1. orthorhombic Mn-In compound Mn5In in #65, -1% axial strain in the [010] direction: r2SCAN meta-GGA (remark: doubtful: it relaxed to a cell whose proportions differ from the given one's by over 8%) net spin moment 3.10 μB/atom
2. rhombohedral FeGe6Se3Te4 in #160: r2SCAN+rVV10 net spin moment 0.28 μB/atom
3. orthorhombic Mn-Ni-Al compound Mn5Ni6Al in #71: r2SCAN meta-GGA net spin moment 2.01 μB/atom
4. monoclinic yttrium molybdenum oxide Y5Mo2O12 in #12, +3% axial strain in the [100] direction: DFT (PBEsol) net spin moment 0.05 μB/atom
5. rhombohedral BiFeO3 in R3c, +3.6% shear strain between [0001] and [11-20]: LC-ωPBE net spin moment 0.00 μB/atom [experimental value: BiFeO3 (perovskite): saturation moment per atom = 0.01 μB (in a saturating field, 5 K, weak ferromagnetism of canted antiferromagnet, epitaxial film, SQUID magnetometry)]
6. Fe3In in Pm-3n, on the lattice of Fe3Cd: r2SCAN meta-GGA net spin moment 1.97 μB/atom
7. tetragonal Mg-Fe-Rh-Al compound MgFeRh4Al2 in #123: optB88-vdW net spin moment 0.54 μB/atom
8. NpPt2Ge2 in I4/mmm: r2SCAN meta-GGA (remark: not the ground state; doubtful: it relaxed to a cell whose proportions differ from the given one's by over 8%) net spin moment 0.84 μB/atom
9. trigonal Ni-Ag-Pd-Au compound NiAgPd2Au2 in #156, at the lattice parameters of NiAgPd2In2: WC net spin moment 0.08 μB/atom
10. chromium bismuth sulfide CrBiS4, 2D sheet: r2SCAN meta-GGA net spin moment 0.41 μB/atom
11. cubic thallium copper fluoride TlCuF3 in #221: DFT-LDA net spin moment 0.00 μB/atom
12. tetragonal Fe-Tl-Al compound FeTlAl in #107: r2SCAN meta-GGA net spin moment 0.77 μB/atom